orthorhombic ZnSbF7 in Imma was studied in r²SCAN, where its ΔE_hydrolysis (to HF) equals 0.24 eV per H₂O. Within r²SCAN+rVV10, monoclinic RbAgF5 in P21 (anion: F) is found to have a ΔE_hydrolysis (to HF) of -2.88 eV per H₂O. ZnHfF6 in R-3 was studied in r²SCAN (remark: the crystal is unstable), where its ΔE_hydrolysis (to HF) equals 0.17 eV per H₂O.